Computed values

Within rev-vdW-DF2, the reaction CHOH* → COH* + H* on Ru(0001) (remark: this method missed its lab check; the saddle is mainly another motion than the bond's breaking) is found to have an activation barrier from the adsorbed reactant of 0.18 eV.
A C atom (bonded to O and 2 C; C-O 1.25 Å, C-C 1.39 to 1.54 Å) of intact adsorbed hexafluoroacetylacetone (enol) on a-Al₂O₃ with OH coverage of 7.2 nm⁻² (coverage 0.90 per nm²) was studied in r2SCAN+rVV10 (remark: one small patch, and a learned potential made the glass; the surface is metastable, as it has a lower form), where its height above the adsorbate-free surface's top heavy atom equals 0.8 Å.